Computed values

compound & theory & adsorbate C–H bond length [Å] \\
\hline
Al(N(CH3)2)3 adsorbed on Al/Ru-terminated RuAl(110) & rev-vdW-DF2 & 1.17 \\